Simulation summary

1. glassy O-Hf-Si (16.7 at.% Hf and 16.7 at.% Si, balance O), zirconium dopant on a silicon site (ZrSi), mean over sites, Fermi level at the valence band's top, against ω-Zr and Si: r2SCAN (remark: the same calculation in HSE06 failed its lab check; a learned potential made the glass) formation energy (charge +1) -0.72 eV, formation energy (charge 0) -0.69 eV, formation energy (charge -1) 3.83 eV
2. glassy O-Zr-Si (16.7 at.% Zr and 16.7 at.% Si, balance O), carbon dopant on a silicon site (CSi), mean over sites, Fermi level at the valence band's top, against graphite and Si: r2SCAN (remark: the same calculation in HSE06 failed its lab check; a learned potential made the glass) formation energy (charge +1) 5.06 eV, formation energy (charge 0) 5.27 eV, formation energy (charge -1) 9.43 eV, formation energy (charge -2) 12.39 eV